Formula; Space group; System; Functional; Remark; Result
SiHCH2CHCH2 adsorbed on the (111) facet of NiSi2 with Si as the terminating layer; -; -; rev-vdW-DF2; -; "smallest bond length between C of the adsorbate and Si of the surface 1.97 angstrom; smallest bond length between Si of the adsorbate and Ni of the surface 2.38 angstrom; shortest bond between an Si atom of the adsorbate and an Si atom of the surface 2.40 angstrom; longest carbon-carbon bond length in the adsorbate 1.57 angstrom; adsorbate C–Si bond length 1.90 angstrom; adsorbate Si–H bond length 1.50 angstrom"
Ta(NtBu)(NEt2)3 adsorbed on hydroxylated monoclinic HfO2(-111), with 2.3 terminal OH and 2.3 bridging OH per nm²; -; coverage 0.57 per nm², reacted: TaC16H40N4 (with H from the surface, on O); r2SCAN+rVV10; "not checked against measurements; other products may be lower"; energy change on reactive adsorption of the gas-phase molecule (negative if exothermic) -1.85 eV
gas-phase dissociative electron attachment e⁻ + TaCl4(NHMe) → TaCl4⁻ + NHMe; -; -; r2SCAN-D4//ωB97X-D3(BJ); "not checked against measurements; a ground state's spin is unsure"; 0 K thermochemical limit for the reaction 1.66 eV
asymmetric CSL boundary of fcc Rh with an O interstitial, Σ75, 52.2°, (3 -4 0)/(2 -11 10); -; MLIP stability rank 3/164 (rank 1 most stable), solute coverage 0.92 atoms/nm²; LAK + Landauer transport; the same calculation in r2SCAN missed its lab check on pure metals' clean boundaries; "segregation-induced change in GB specific resistance 0.006 fΩ m²; area-specific resistance 0.409 fΩ m²; average probability that an electron coming from the (3 -4 0) grain is reflected 49.1 %; average probability that an electron coming from the (2 -11 10) grain is reflected 48.7 %; specific Landauer conductance (per unit area) 1.196 ×10¹⁵ S/m²"
elemental silicon; -; substitutional cobalt impurity, net charge +1 e; r2SCAN; -; "separation between the cobalt atom and each of its 4 nearest silicon atoms 2.25 angstrom; Co–Si stretching force constant for the 4 nearest Si neighbors 7.4 eV/Å²"
surface-bound Sc(CH3CH(CH2)CH3)I2 on Al3Sc(111) with mixed aluminum–scandium termination; -; -; rev-vdW-DF2; -; "longest carbon-carbon bond length in the adsorbate 1.54 angstrom; adsorbate Sc–H bond length 2.20 angstrom; d_max(Sc-I) within the adsorbate 2.93 angstrom"
CO* dissociation to C* and O* on Mo(110) at a precoverage of 12.5 CO nm⁻²; -; simulation cell of 1.12 nm² in the surface plane; harmonic transition-state theory on rev-vdW-DF2; "this method missed its lab check on clean surfaces' barriers; the barrier may be too high, as the path starts above the reactants' lowest state"; "log10(k_f/s⁻¹) at 200 °C -4.4; log10(k_f/s⁻¹) at 300 °C -1.5; log10(k_f/s⁻¹) at 400 °C 0.6; log10 of the reverse rate coefficient in s⁻¹ per surface site at 300 °C, for unit coverages of the reacting species -7.7; log10(reaction probability per collision from the gas) at 300 °C, site blocking by the layer ignored -8.6"
reaction SiCH3* + H* → CH4* + Si* on Si-terminated C54-TiSi2(111); -; -; harmonic transition-state theory on optB88-vdW//rev-vdW-DF2; the same calculation in rev-vdW-DF2 missed its lab check on barriers; "log10 of the forward rate constant in site⁻¹ s⁻¹ at 200 °C and unit coverages -10.2; log10 of the forward rate constant in site⁻¹ s⁻¹ at 300 °C and unit coverages -6.1; log10 of the forward rate constant in site⁻¹ s⁻¹ at 400 °C and unit coverages -3.2"
low-density amorphous InGaZnO4 (5.53 g/cm³); -; "Ga atom (bonded to 4 O; 3.27 Å from the defect) at an O vacancy holding one H (charge +1; as H on metal; the missing O was bonded to 1 In, 2 Ga and 1 Zn; nearest metals Ga at 1.7 Å, In at 2.5 Å, Ga at 2.6 Å, Zn at 2.7 Å and Ga at 3.4 Å)"; HSE06 on r2SCAN geometries; "such values missed their lab check; a learned potential made the glass"; ⁷¹Ga QCC (C_Q) -17.1 MHz
Sn(OtBu)4 adsorbed on bare Cu(111); -; coverage 0.67 per nm², intact; r2SCAN+rVV10; "this method missed its lab check; partly dissociated, with a bond stretched by over 18%; at best metastable, as a reacted form is lower in r2SCAN+rVV10"; adsorption energy, defined as E(adsorbate/surface) − E(surface) − E(free adsorbate) -2.29 eV
aqueous conversion of [TeCl5]⁻ (square pyramidal, singlet) to [TeCl5(H2O)]⁻ (octahedral, singlet); -; water gained or lost referenced to the liquid; ωB97M-V/SMD//B3LYP-D4 with 12 explicit outer waters and a learned potential's vibrations; "not checked against measurements; unsure by about 10 kJ/mol"; standard Gibbs energy difference (products − reactants) at 25 °C 10.0 kJ mol⁻¹
nickel monosilicide; No. 62; sulfur trapped by the nickel vacancy, S adjacent to 4 Si and 1 Ni, including the cost of creating the Ni vacancy, relative to gas-phase S2 and pure nickel; RPBE on rescaled r2SCAN geometries; not checked against measurements; "E_sol (no ZPE) 2.91 eV; ΔE_sol (with r2SCAN ZPE correction) 2.94 eV"
orthorhombic HfO2(100) on amorphous Al2O3; -; model's 57 O atoms bonded to three Al in the amorphous Al2O3 in a stack; PBEsol on HSE06 geometries; "atoms' shifts narrowly missed their lab check; one small model of the interface; the band offset between the layers probably has the wrong sign"; "mean initial-state O 1s binding-energy shift (relative to the mean line inside the orthorhombic HfO2) -0.24 eV; lowest initial-state O 1s binding-energy shift (relative to the mean line inside the orthorhombic HfO2) -1.04 eV; highest initial-state O 1s binding-energy shift (relative to the mean line inside the orthorhombic HfO2) 0.70 eV"
amorphous In-Ga oxide (In:Ga = 3:1); -; In atom (bonded to 6 O at 2.04 to 2.30 Å), defect-free, quenched sample 3; r2SCAN; "such values missed their lab check, which had only other elements; a learned potential made the glass"; "¹¹⁵In nuclear quadrupole coupling constant (C_Q) 202 MHz; electric field gradient asymmetry parameter 0.78"
pentatitanium trisilicide; No. 193; tungsten at an interstitial site; RPBE on r2SCAN geometries; "not checked against measurements; it pushes an atom of Si off its site"; dissolution energy of W, referenced to bulk W 2.85 eV
post-reaction complex of the gas-phase protolysis MoF6 + N2H4 → Mo(NH2NH)F5 + HF; -; singlet state; PW6B95-D3(BJ)//ωB97X-D3(BJ); not checked against measurements; enthalpy at 298 K with respect to the infinitely separated reactants -81.9 kJ mol⁻¹